mBEEF predicts that copper substituting for vanadium (Cu_V) in zircon-type LaO4V (site fraction 1/6) (remark: doubtful: the moment doesn't fit the electron count, so bands are partly filled on this k-mesh) has a net spin moment of the cell of 2.666 μB and a largest spin moment on one atom of 0.823 μB. PBEsol predicts that a neutral fluorine vacancy defect (VF) (site 1 of 2) in AsF6H2LiO in Imma, orthorhombic (cell size N_atoms = 44) has a net spin moment of the cell of 1 μB. HSEsol predicts that a neutral oxygen vacancy defect (VO) (site 3 of 4) in Mn3O8Te in P2, monoclinic (cell size N_atoms = 24) has a net spin moment of the cell of 22 μB and a largest spin moment on one atom of 3.563 μB. r2SCAN gives a neutral titanium vacancy defect (VTi) in Mg2O7SrTi2 in Imm2, orthorhombic (cell size N_atoms = 24) a net spin moment of the cell of 4 μB and a largest spin moment on one atom of 0.707 μB. HSE06 gives silicon substituting for aluminum (SiAl) (next to 3 P and 1 Sb) in Al5AsPSb3 in R3m, rhombohedral (site fraction 1/20) (remark: doubtful) a net spin moment of the cell of 0.500 μB and a largest spin moment on one atom of 0.097 μB. PBEsol+U gives tellurium substituting for vanadium (Te_V) in alpha-O5V2 (site fraction 1/8) a net spin moment of the cell of 1 μB and a largest spin moment on one atom of 0.735 μB. r2SCAN+D3(BJ) gives germanium substituting for oxygen (GeO) (site 4 of 5) in pseudowollastonite-type O3SiSr (site fraction 1/18) a net spin moment of the cell of 2 μB and a largest spin moment on one atom of 0.527 μB. r2SCAN gives As substituting for Si in Co3Al3Si in R-3m (1 in 4) (remark: doubtful) a net spin moment of the cell of 5.803 μB. HSE06 gives chlorine substituting for oxygen (ClO) (4-fold site) in O6Pt2RhZn in Cmmm, orthorhombic (site fraction 1/18) a net spin moment of the cell of 0.666 μB and a largest spin moment on one atom of 0.232 μB. LDA+U predicts that a neutral native sulfur interstitial (S_i) in kaliochalcite (Cu2H3KO10S2) (cell size N_atoms = 36) has a net spin moment of the cell of 1.972 μB and a largest spin moment on one atom of 0.677 μB. r2SCAN+rVV10 predicts that bismuth substituting for cadmium (BiCd) (site 1 of 2) in CdS2Zn in Cm, monoclinic (site fraction 1/8) has a net spin moment of the cell of 1 μB and a largest spin moment on one atom of 0.277 μB. rMGGAC gives sulfur substituting for fluorine (SF) in AlCs2F6Na in Fm-3m, cubic (site fraction 1/24) a net spin moment of the cell of 0.997 μB and a largest spin moment on one atom of 0.536 μB. r2SCAN gives oxygen substituting for fluorine (OF) (next to 1 Mg and 2 Mn) in F4MgMn in P21/c, monoclinic (site fraction 1/24) a net spin moment of the cell of 1 μB and a largest spin moment on one atom of 4.391 μB. PBEsol predicts that a neutral rubidium vacancy defect (VRb) in AgF2Rb in R-3m, rhombohedral (cell size N_atoms = 28) has a net spin moment of the cell of 1 μB and a largest spin moment on one atom of 0.093 μB. PBEsol gives arsenic substituting for sulfur (AsS) in S2Sn in I41/amd, tetragonal (site fraction 1/16) (remark: doubtful) a net spin moment of the cell of 0.332 μB and a largest spin moment on one atom of 0.080 μB. r2SCAN predicts that a neutral O interstitial in BaRhBiO6 in P312 (27-atom cell) has a net spin moment of the cell of 6 μB and a largest spin moment on one atom of 0.962 μB. PBEsol predicts that a neutral sodium-on-bismuth antisite defect (NaBi) in BiNaO6Sc2 in R3, rhombohedral (cell size N_atoms = 40) has a net spin moment of the cell of 4 μB and a largest spin moment on one atom of 0.602 μB. DD-RSH-CAM gives bismuth substituting for tellurium (BiTe) in CaCuSTe2Y in Cmcm, orthorhombic (site fraction 1/12) (remark: doubtful) a net spin moment of the cell of 1 μB. r2SCAN+rVV10 gives Mn substituting for Sc (site 2 of 5) in YSc5InN7 in R3m (1 in 15) a net spin moment of the cell of 4 μB and a largest spin moment on one atom of 3.585 μB. mTASK gives zinc substituting for aluminum (ZnAl) (site 2 of 4) in Al2SeTe in P3m1, trigonal (site fraction 1/16) (remark: doubtful: the moment doesn't fit the electron count, so bands are partly filled on this k-mesh) a net spin moment of the cell of 0.784 μB and a largest spin moment on one atom of 0.054 μB. LDA predicts that a neutral americium vacancy defect (VAm) in AmCl3 in P63/m, hexagonal (cell size N_atoms = 24) has a net spin moment of the cell of 27 μB and a largest spin moment on one atom of 5.580 μB. WC predicts that potassium substituting for niobium (KNb) in ilmenite-type LiNbO3 (site fraction 1/8) has a net spin moment of the cell of 2 μB and a largest spin moment on one atom of 0.388 μB. r2SCAN+rVV10 predicts that a neutral Fe vacancy in Hf2Fe3Sn in P63/mmc (36-atom cell) (remark: doubtful) has a net spin moment of the cell of 26.98 μB. SCAN+rVV10 predicts that a neutral O vacancy in H4FeO2Br2 in C2/m (36-atom cell) has a net spin moment of the cell of 16 μB and a largest spin moment on one atom of 3.649 μB.